{"formula": "Na2RhF8", "sg": "C2/m", "xc": "r2SCAN", "theoretical band gap E_g [eV]": 0.52}
{"formula": "Sc6NiSn2", "sg": "P-62m, #189", "xc": "r2SCAN", "EFG V_zz (Ni) [×10²¹ V/m²]": 7.37, "EFG asymmetry parameter η at the Ni site": 0.00, "size of the Ni NMR quadrupolar coupling C_Q [MHz]": 28.9, "Ni NQR frequency ν_NQR (highest line) [MHz]": 14.4, "EFG V_zz (Sn) [×10²¹ V/m²]": 16.3, "EFG asymmetry parameter η at the Sn site": 0.00}
{"formula": "SrMnRuAs2", "sg": "I-4m2", "xc": "r2SCAN", "remark": "metallic, and in good metals electrons carry most of the heat", "Pugh's ratio B/G": 2.19, "longitudinal elastic wave velocity (v_l) [km s⁻¹]": 4.26, "shear wave velocity [km s⁻¹]": 2.27, "average sound velocity [km s⁻¹]": 2.54, "θ_D [K]": 278, "minimum lattice thermal conductivity κ_min [W/m-K]": 0.66}
{"formula": "Ti2RhAu", "sg": "P4/mmm, #123", "xc": "r2SCAN", "remark": "metallic, and in good metals electrons carry most of the heat", "Pugh's ratio B/G": 2.96, "longitudinal elastic wave velocity (v_l) [km s⁻¹]": 4.90, "shear wave velocity [km s⁻¹]": 2.37, "average sound velocity [km s⁻¹]": 2.66, "θ_D [K]": 315, "minimum lattice thermal conductivity κ_min [W/m-K]": 0.85}